Within PET-OMat-S (machine-learned potential), hexagonal Sc₂PBi [#194] is found to have a lowest optical phonon at the zone centre (negative if imaginary) of 50.22 cm⁻¹.